Computed values

Compound	Symmetry	System	Method	Remark	Photon energy at which absorption reaches 1 per μm [eV]
LaAuOTe	No. 129	-	r2SCAN with independent particles and r2SCAN's gap, where absorption reaches 1 per μm	-	1.36
SbOBr (antimony oxybromide)	No. 11	-	an independent-particle absorption spectrum (r2SCAN, shifted to HSE06's gap)	by direct transitions alone, 0.16 eV above the indirect gap	2.89
Na$_{2}$HfF$_{6}$ (sodium hexafluorohafnate)	No. 162	gap: own, wavelength: 589, thickness: 500	r2SCAN with independent particles and r2SCAN's gap, where absorption reaches 1 per μm	-	8.48